{"compound": "gaseous OPh⁺", "system": "singlet, cation of: phenoxyl radical", "method": "ωB97X-D3(BJ)", "Hirshfeld charge on the O atom [e]": -0.09, "Hirshfeld charge on the C atom that bears no H [e]": 0.18, "least positive Hirshfeld charge on one CH group [e]": 0.11, "most positive Hirshfeld charge on one CH group [e]": 0.27}
{"compound": "gaseous ClO⁻", "system": "singlet, anion of: chlorine monoxide", "method": "ωB97X-D3(BJ)", "Hirshfeld charge on the O atom [e]": -0.64, "Hirshfeld charge on the Cl atom [e]": -0.36}
{"compound": "gaseous OiPr⁺", "system": "singlet, rearranged, cation of: isopropoxyl radical", "method": "ωB97X-D3(BJ)", "Hirshfeld charge on the O atom [e]": -0.03}
{"compound": "gaseous n-C3F7OCH3⁺", "system": "doublet, in loosely held pieces, cation of: heptafluoropropyl methyl ether", "method": "ωB97X-D3(BJ)", "Hirshfeld charge on the O atom [e]": -0.01, "least positive Hirshfeld charge on one F atom [e]": -0.07, "most positive Hirshfeld charge on one F atom [e]": 0.08, "Hirshfeld spin population on the O atom": 0.02, "lowest Hirshfeld spin population on one F atom": 0.00, "highest Hirshfeld spin population on one F atom": 0.12}
{"compound": "gaseous OH⁺", "system": "triplet, cation of: hydroxyl radical", "method": "ωB97X-D3(BJ)", "Hirshfeld charge on the O atom [e]": 0.62, "Hirshfeld charge on the H atom [e]": 0.38, "Hirshfeld spin population on the O atom": 1.95, "Hirshfeld spin population on the H atom": 0.05}
{"compound": "gaseous IO⁻", "system": "singlet, anion of: iodine monoxide", "method": "ωB97X-D3(BJ)", "Hirshfeld charge on the O atom [e]": -0.63, "Hirshfeld charge on the I atom [e]": -0.37}
{"compound": "gaseous OF2", "system": "name: oxygen difluoride", "method": "ωB97X-D3(BJ)", "Hirshfeld charge on the O atom [e]": 0.07, "Hirshfeld charge on each F atom [e]": -0.03}